Simulation summary

- InGaZnO4 glass, reaction Zn-O + NH3 → Zn-NH2 + H-O of one molecule with one Zn-O bond, at one 2.01 Å bond picked as typical, with the attacked Zn bonded to 4 O, and the leaving O to 2 Zn and 2 In at angles of 107°, 118° and 127° to the bond, in the product: r²SCAN+rVV10 (remark: a learned potential made the glass; other bonds change too; the molecule falls apart with next to no barrier) Zn–O distance for the scissile bond (attacked to departing atom) 3.19 Å, r(Zn_attacked–N_molecule) 2.06 Å, N–H distance (N from the molecule, H the transferred atom) 2.67 Å, r(leaving O···transferred H) 0.99 Å
- ZnSnO3 glass, reaction Zn-O + H2 → Zn-H + H-O of one molecule with one Zn-O bond, at one 2.07 Å bond picked for a low transition state, with the attacked Zn bonded to 4 O, and the leaving O to 3 Zn and 1 Sn at angles of 97°, 111° and 125° to the bond, in the product: r²SCAN+rVV10 (remark: a learned potential made the glass; reducing the cations instead may be far more favourable) Zn–O distance for the scissile bond (attacked to departing atom) 3.14 Å, separation between the Zn under attack and the incoming molecule's attacking H 1.68 Å, distance between the attacking H of the molecule and the transferred H 1.35 Å, r(leaving O···transferred H) 1.01 Å